Task: estimate the GGA-PBEsol result for Ag2Ga3 [P-3m1, No. 164] (remark: doubtful).
Answer: average DOS within approximately ±0.2 eV of the Fermi level 0.392 states/eV per atom

Q: What does WC give for Pd3CuIn2 [P-6m2, No. 187] (at a pressure of 12 GPa)?
A: The average DOS within approximately ±0.2 eV of the Fermi level is 0.321 states/eV per atom.

Task: estimate the r2SCAN meta-GGA result for NaLiNb2Se6 [R32, No. 155] (remark: doubtful).
Answer: average DOS within approximately ±0.2 eV of the Fermi level 0.151 states/eV per atom

Q: What does rVV10 give for Li2PbSn [P4/mmm, No. 123] (+3% uniaxial deformation along [110]) (remark: doubtful: the k-mesh, or the interpolation on it, may be too coarse)?
A: The average DOS within approximately ±0.2 eV of the Fermi level is 0.393 states/eV per atom and the average band velocity magnitude at EF is 9.901 10⁵ m/s.

Q: What does GGA-PBE give for CuFeCoAu [Pmm2, No. 25] (+0.8% isotropic strain within the (001) plane)?
A: The average DOS within approximately ±0.2 eV of the Fermi level is 0.603 states/eV per atom, the average band velocity magnitude at EF is 4.158 10⁵ m/s, the spin polarization near the Fermi level is -44.96 %, the max. atomic spin moment ms is 2.869 μB, the strain energy per atom is 0.214 meV atom⁻¹ and the ⟨σ∥⟩ (tension positive) is 0.406 GPa.

Task: estimate the DFT-LDA result for NiCu3As2 [P-4m2, No. 115].
Answer: average DOS within approximately ±0.2 eV of the Fermi level 0.388 states/eV per atom

Task: estimate the SCAN result for Li2NaGa2 [I4/mmm] (on the lattice of Li2SrGa2).
Answer: average DOS within approximately ±0.2 eV of the Fermi level 0.413 states/eV per atom

Task: estimate the DFT-LDA result for SnSiGe2 [P3m1] (at 6 GPa).
Answer: average DOS within approximately ±0.2 eV of the Fermi level 0.107 states/eV per atom